Calculated properties

## 4H-SiC, B at the Si position, Si(h) site, total magnetization 1 μ_B (q = 0) and 0 μ_B (q = -1)
HISS results
mass-weighted displacement ΔQ between charge states 0 and -1: 2.08 amu^½ Å
max. atomic displacement, 0/-1: 0.41 Å

## diamond cubic Si, substitutional S adjacent to C at an interstitial site, spin state with total moment 1 μB for defect charge +1 and 0 μB for defect charge 0
HISS results
remark: the same atoms are lower as another defect
mass-weighted displacement ΔQ between charge states +1 and 0: 1.02 amu^½ Å
max. atomic displacement, +1/0: 0.08 Å

## β-Si3N4, Os at the Si position, spin state with total moment 1 μB for defect charge -3 and 2 μB for defect charge -4
HISS results
remark: one charge is never the lowest (negative U); the spin is unsure; an unsure charge correction
mass-weighted displacement ΔQ between charge states -3 and -4: 3.53 amu^½ Å
max. atomic displacement, -3/-4: 0.50 Å

## InGaZnO4 (P2/m), N on O's site, with its cations ordered, on the O site with 2 Ga + 2 Zn neighbours at a mean 1.99 Å, net spin 2 μB at charge +3 and 1 μB at charge +2
r²SCAN results
remark: one charge is never the lowest (negative U); the spin is unsure
mass-weighted displacement ΔQ between charge states +3 and +2: 5.00 amu^½ Å
max. atomic displacement, +3/+2: 0.41 Å

## baddeleyite-type HfO2, O self-interstitial, spin state with total moment 1 μB for defect charge +1 and 0 μB for defect charge 0
DD-r²SCAN results
mass-weighted displacement ΔQ between charge states +1 and 0: 6.24 amu^½ Å
max. atomic displacement, +1/0: 0.86 Å

## interstitial H near the strained-Si0.75Ge0.25/Si(001) interface (pseudomorphic), 8.3 Å into the Si0.75Ge0.25 from interface 1, 2 Si neighbours at charge +1, 1 Si at charge -1
HSE results
remark: one site in one model; this method missed its lab check; includes rebonding
mass-weighted displacement ΔQ between charge states +1 and -1: 5.4 amu^½ Å

## alpha-Al2O3 (R-3c), P at the Al position, spin state with total moment 0 μB for defect charge +2 and 1 μB for defect charge +1
HSE results
remark: one charge is never the lowest (negative U)
mass-weighted displacement ΔQ between charge states +2 and +1: 3.12 amu^½ Å
max. atomic displacement, +2/+1: 0.33 Å

## low quartz (SiO2), As at the Si position adjacent to H at an interstitial site, total magnetization (μB): 1 for q = +1, 0 for q = 0, metastable minimum for q = 0
HISS results
remark: one charge is never the lowest (negative U)
mass-weighted displacement ΔQ between charge states +1 and 0: 4.94 amu^½ Å
max. atomic displacement, +1/0: 0.48 Å

## hexagonal GaN, F at the N position, spin state with total moment 0 μB for defect charge +2 and 1 μB for defect charge +1
HSE results
remark: one charge is never the lowest (negative U)
mass-weighted displacement ΔQ between charge states +2 and +1: 3.25 amu^½ Å
max. atomic displacement, +2/+1: 0.63 Å

## monoclinic ZrO2 (P21/c), Os at the Zr position, spin state with total moment 3 μB for defect charge +1 and 2 μB for defect charge 0
HISS results
mass-weighted displacement ΔQ between charge states +1 and 0: 1.41 amu^½ Å
max. atomic displacement, +1/0: 0.13 Å

## hafnon (HfSiO4), Hf vacancy, spin state with total moment 1 μB for defect charge +1 and 0 μB for defect charge 0
r²SCAN results
mass-weighted displacement ΔQ between charge states +1 and 0: 2.28 amu^½ Å
max. atomic displacement, +1/0: 0.13 Å

## β-Ga2O3 (C2/m), Ga self-interstitial, spin state with total moment 0 μB for defect charge +3 and 1 μB for defect charge +2
DD-r²SCAN results
remark: one charge is never the lowest (negative U)
mass-weighted displacement ΔQ between charge states +3 and +2: 3.11 amu^½ Å
max. atomic displacement, +3/+2: 0.21 Å

## H interstitial near the amorphous Al2O3/bixbyite In2O3(001) interface, within amorphous Al2O3, 4.9 Å off interface 2, attached to 1 O in charge state q = +1, to 2 Al in charge state q = -1
HSE results
remark: one site in one model; one charge is only metastable; this method missed its lab check; includes rebonding
mass-weighted displacement ΔQ between charge states +1 and 0: 10.1 amu^½ Å

## singly coordinated O bonded to one Hf near the a-HfO2/monolayer WS2 interface, d_int = 2.0 Å (in a-HfO2, from interface #1)
HSE06+D3(BJ) results
remark: one site in one model; this method missed its lab check; includes rebonding
mass-weighted displacement ΔQ between charge states +1 and -1: 13.2 amu^½ Å

## bixbyite In2O3 (Ia-3), vacancy of In, on the In site with 6 O neighbours at a mean 2.19 Å, net spin 2 μB at charge +1 and 1 μB at charge 0
DD-r²SCAN results
remark: the same atoms are lower as another defect
mass-weighted displacement ΔQ between charge states +1 and 0: 3.02 amu^½ Å
max. atomic displacement, +1/0: 0.17 Å

## ZB InP, Si at the P position, spin state with total moment 1 μB for defect charge 0 and 0 μB for defect charge -1
r²SCAN results
remark: depends on the cell's size
mass-weighted displacement ΔQ between charge states 0 and -1: 1.08 amu^½ Å
max. atomic displacement, 0/-1: 0.04 Å